We ran harmonic transition-state theory on r²SCAN+rVV10//rev-vdW-DF2 on the reaction CH3* → CH2* + H* on Al-terminated γ-TiAl(110) precovered with 10.2 CH3 per nm² (1.37 nm² cell) (remark: the same calculation in rev-vdW-DF2 missed its lab check on clean surfaces' barriers; the surface itself rearranges; the layer rearranges into a lower form than its reference; the layer has a lower arrangement that the search missed; counts from the reactant's rearranged layer; the top may be too high, as its layer is in a higher form than the reactant's; may include a further rebuilding of the surface; the slab's lower magnetic state isn't used) and found that its base-10 logarithm of the forward reaction rate constant in s⁻¹ at 200 °C is 10.7, its base-10 logarithm of the forward reaction rate constant in s⁻¹ at 300 °C is 11.1, its base-10 logarithm of the forward reaction rate constant in s⁻¹ at 400 °C is 11.4 and its lg(k_rev/s⁻¹) at 300 °C, site-normalised, unit coverages is -0.8.

When OH⁻ attack on a TaO(OH)₂-OTaO(OH)₂ cluster representing Ta₂O₅ with Ta–O bond rupture in aqueous medium (no further explicit waters, etchant at 1 mol/L, hydrolysis) is calculated with r²SCAN-D4/SMD//B3LYP-D4 (remark: this method missed its lab check; in ωB97M-V/SMD it lies below a neighboring minimum, so is no barrier from that side; includes the metal's uptake of water; the metal may hold too few waters; with so few waters the separated reactants lie too high, so the etchant seems too reactive; forms with a further bridge, which can be much lower, were left out), the Gibbs free energy of activation for Ta–O bond cleavage at 25 °C relative to the separated reactants is -68.8 kJ mol⁻¹.

When the reaction Ge-Se + CH3OH → Ge-OCH3 + H-Se of one molecule with one Ge-Se bond in GeSe with an amorphous structure (at one 2.4 Å bond picked as typical, with the attacked Ge bonded to 2 Se and 2 Ge, and the leaving Se to 2 Ge at an angle of 96° to the bond, at the transition state) is calculated with r²SCAN+rVV10 (remark: a learned potential made the glass), the imaginary wavenumber ν̃‡ with the spectator glass atoms fixed is 811 cm^-1, the separation between the Ge under attack and the departing Se is 2.55 Å, the distance between the attacked Ge and the O of the molecule is 1.95 Å, the separation between the incoming molecule's O and the transferred H is 1.49 Å and the d(Se_leaving–H_transferred) is 1.62 Å.

When Rh migration by the interstitial mechanism in TaN (P-6m2) is calculated with r²SCAN (remark: not checked against measurements), the migration barrier within the (001) plane is 2.45 eV, the upper bound on the barrier to 3D long-range migration, E_m is 3.82 eV and the solution energy at the highest saddle point, relative to bulk Rh is 13.59 eV.

When aqueous-phase silicon–oxygen bond scission by OH⁻ in silicon oxynitride modeled as the Si(OSiH₃)₂(NH₂)-OSiH₃ cluster (3 further explicit waters, etchant at 1 mol/L, associative path) is calculated with r²SCAN-D4/SMD//B3LYP-D4 (remark: this method missed its lab check; probably overstates the barrier, as another protonated group would leave first), the overall free-energy barrier ΔG‡ (25 °C, largest climb from the reactants or any earlier minimum, even an off-pathway one) is 43.8 kJ mol⁻¹.

We ran r²SCAN+rVV10 on the ligand transfer O* + PCl3 → O-PCl2* + Cl*, which hands Cl to a top Ti atom (originally bonded to 5 O) on bare (110) surface of rutile TiO₂ (1.15 nm² cell) (remark: not checked against measurements; a higher saddle may lie on the way; a lower path may exist; a spin crossing wasn't calculated; its electronic state is in doubt; other bonds change too; sensitive to the slab's thickness; the saddle covers only a later part of the step) and found that its saddle-point energy relative to the separated reactants is -0.82 eV.

When the gas-phase ion-pair formation e⁻ + LaPhCl2 → LaPhCl⁺ + Cl⁻ + e⁻ is calculated with B2GP-PLYP-D3(BJ)//ωB97X-D3(BJ) (remark: not checked against measurements), the thermodynamic threshold (T = 0 K) is 7.11 eV.

When the band of the bend of CH bonded to two C and Hf (the 2nd highest in wavenumber of 6 such; 2 modes per cell) at the reacting site after the step O-H* + HfCp2Cl2 → O-Hf(C5H5)2Cl* + HCl on hydroxylated monoclinic HfO₂(-111) with terminal and bridging OH densities of 2.3 and 2.3 nm⁻² respectively (1.3 nm² cell) is calculated with rev-vdW-DF2 (remark: such values missed their lab check in r2SCAN+rVV10; the product may have lower forms), the intensity-weighted band centre (harmonic) is 1254 cm^-1.

When an isolated Cl adatom on Ir(110) is calculated with transition-state theory on RPBE with PBEsol's prefactor (remark: the same calculation in r2SCAN+rVV10 missed its lab check on barriers), the single-path hopping rate in the most favourable direction at 25 °C is 4e+09 s⁻¹, the single-path hopping rate in the most favourable direction at 100 °C is 1.9e+10 s⁻¹, the single-path hopping rate in the most favourable direction at 250 °C is 1.1e+11 s⁻¹ and the single-path hopping rate in the most favourable direction at 400 °C is 3.1e+11 s⁻¹.

We ran HSE06 on r²SCAN geometries on a Zn atom (neighbours O at 1.93, 1.96 and 2.03 Å; H at 1.60 Å; nearest metal Zn at 2.91 Å; 1.6 Å from the defect) at an O vacancy holding two H (charge 0; as two H on metals; the missing O was bonded to 4 Zn; nearest metals Zn at 1.6 Å, Zn at 1.8 Å, Zn at 2.3 Å, Zn at 2.6 Å and Zn at 3.4 Å) in Ga-Zn-O in the amorphous phase (Ga:Zn at. ratio 1:2) (remark: such values missed their lab check; a learned potential made the glass) and found that its nuclear quadrupole coupling constant C_Q of ⁶⁷Zn is 28.1 MHz and its quadrupolar asymmetry is 0.19.

We ran r²SCAN on Niᵢ in cubic ordered Mg₀.₂₅Zn₀.₇₅Se (P-43m) (an ordered alloy) and found that its net atomic charge of Ni from Bader analysis, defect charge state +2 is 0.63 e, its net atomic charge of Ni from Bader analysis, defect charge state +1 is 0.35 e and its net atomic charge of Ni from Bader analysis, defect charge state 0 is 0.05 e.

We ran r²SCAN on Sc_Ti in cubic RuTi (Pm-3m) (rich limits set by the pure elements or spontaneous vacancies, ignoring other compounds) (remark: not checked against measurements) and found that its Sc impurity formation energy in the Ru-rich limit, referenced to bulk Sc is -1.40 eV and its Sc impurity formation energy in the Ti-rich limit, referenced to bulk Sc is 0.30 eV.

We ran harmonic transition-state theory on optB88-vdW//rev-vdW-DF2 on the reaction Co(CO)3(NO)* → Co(CO)3* + NO* on Si-terminated CoSi2(111) precovered with 8.1 H per nm² (1.12 nm² cell) (remark: the same calculation in rev-vdW-DF2 missed its lab check on clean surfaces' barriers; counts from the reactant's rearranged layer; the top may be too high, as its layer is in a higher form than the reactant's; any barrier to entering the layer is left out; DFT didn't follow the whole path; may be too fast, as any rise to the separated fragments isn't counted) and found that its log10(s_r) at 300 °C, with s_r the reactive sticking coefficient without blocking by the layer is -3.8.

We ran PBEsol on the band of the O-H stretch of weakly hydrogen-bonded OH bonded to Si (one mode per cell) at the reacting site after the step O-Hf(OMe)3* + H2S → O-Hf(OMe)2(SH)* + MeOH (earlier: Hf(OMe)4 monomer binds at O-H and loses OMe as MeOH) on hydroxylated (101) face of α-cristobalite SiO₂ with 4.9 OH nm⁻² present as single silanols (1.6 nm² cell) (remark: not checked against measurements; the product may have lower forms; rough, from few k-points) and found that its in-plane infrared intensity I_x + I_y per cell is 820 km/mol.

When the first transition state in the aqueous cleavage of the Si-Si bond of SiH2(OH)-SiH3 (a cluster model of silicon) by water (helped by NH3) (3 further explicit waters, etchant at 1 mol/L, associative path; at this point: Si-O forms and H transfer) is calculated with B3LYP-D4/C-PCM, the Si-Si bond distance (bond to the leaving group) is 2.365 Å, the modulus of the imaginary frequency ω_i is 831 cm^-1, the bond-forming Si–O distance is 1.933 Å and the angle θ between the incipient bond and the bond to the leaving group (LG) is 88 °.

When subsurface F_i in TaSi₂(10-12) (Si termination) (the most weakly bound atom of an adsorbed layer of 9.8 F atoms/nm² (10 per cell), with the others left on the surface, most stable site 2.15 to 4.3 Å deep) is calculated with RPBE on rescaled rev-vdW-DF2 geometries (remark: the same calculation in rev-vdW-DF2 missed its lab check on pure metals; the layer reconstructs the surface, and other reconstructions may be lower; metastable, as a structure with a displaced host atom lies lower; reference state: metastable, as a structure with a displaced host atom lies lower), the energy relative to the adsorbed state F* is 3.40 eV.